Calculated properties

Formula	Symmetry	System	Method	Remark	Result
Cu₂CdSiSe₂S₂	C2	Cu vacancy (V(Cu)) diffusion, ion charge: 1, path: the easiest	r²SCAN on a learned potential's paths	-	activation energy for migration 0.86 eV
SiC	-	As migration by the interstitial mechanism, 4H, charge +3	RPA+ on r²SCAN's orbitals	this method missed its lab check	Em in the (0 0 1) plane 2.09 eV
zinc-blende boron monoarsenide	-	Snᵢ migration, +2 charge state	HSE	r2SCAN's barrier changed by +1.13 eV from the smaller supercell to the larger, so it may not be converged in the cell's size; In r2SCAN the search met a form with two or more host atoms on other elements' sites, 2.9 eV under the path's top	migration barrier in all three dimensions 3.09 eV
GaAs	F-43m	Mg migration by the interstitial mechanism, zinc-blende, charge +2	HSE	-	migration barrier in all three dimensions 0.87 eV
monoclinic zirconium oxide	-	Wᵢ migration, +2 charge state	RPA+ on r²SCAN's orbitals	this method missed its lab check	[1 0 1] migration barrier 3.23 eV
Sr₃In₂Bi₄	C2/c	Sr vacancy (V(Sr)) diffusion, path: the easiest	r²SCAN+rVV10 on a learned potential's paths	-	activation energy for migration 0.58 eV
θ-aluminium oxide	-	vacancy-assisted diffusion of substitutional Sn on Al sites, -2 charge state	r²SCAN	The r2SCAN search in the smaller supercell gave a path whose top lies 0.3 eV above this path's highest saddle in that same cell	[0 1 0] migration barrier 2.73 eV; Em in the (1 0 0) plane (upper bound) 3.18 eV; Em (3D, upper bound) 4.00 eV
hexagonal boron nitride	-	Cᵢ migration, neutral, unpaired electrons: 2	HSE	this method missed its lab check	Em in the (0 0 1) plane 0.83 eV
zinc-blende ZnS	-	Clᵢ migration, +1 charge state	RPA+ on HSE06's orbitals	In earlier runs, with structures that HSE06 relaxed itself, its barrier was 0.89 eV, so r2SCAN's may not suit this or the later methods; this method missed its lab check	migration energy for three-dimensional diffusion 0.76 eV
ordered zinc-blende SiGe	-	Zrᵢ migration, +1 charge state, unpaired electrons: 3	r²SCAN	If the spin changes on the way, to 1 unpaired electrons, the barrier in r2SCAN could be as low as 1.99 eV; If the spin changes on the way, to 1 unpaired electrons, the barrier in HSE06 could be as low as 2.05 eV	migration energy for three-dimensional diffusion 2.36 eV
monoclinic hafnium dioxide	-	Arᵢ migration, neutral	HSE	this method missed its lab check	Em in the (1 0 0) plane 2.53 eV
zircon-type ZrSiO₄	-	Cᵢ migration, -2 charge state	RPA+ on r²SCAN's orbitals	this method missed its lab check	[1 0 0] migration barrier 1.46 eV
GeO2	-	Ar migration by the interstitial mechanism, α-quartz, charge 0	HSE	this method missed its lab check	[0 0 1] migration barrier 0.23 eV
wurtzite beryllia	-	Liᵢ migration, +1 charge state	r²SCAN	-	Em in the (0 0 1) plane 1.39 eV; Em (3D, upper bound) 1.57 eV
WC-type tantalum mononitride	-	vacancy-assisted diffusion of substitutional Co on Ta sites	r²SCAN	-	Em in the (0 0 1) plane 2.80 eV; highest solute-jump saddle-point energy Esp 1.49 eV; Em (3D, upper bound) 4.28 eV
GaN	-	B migration by the vacancy mechanism, wurtzite, on Ga's site, paired with a vacancy of Ga, charge -3	RPA+ on r²SCAN's orbitals	this method missed its lab check	migration energy for three-dimensional diffusion 2.19 eV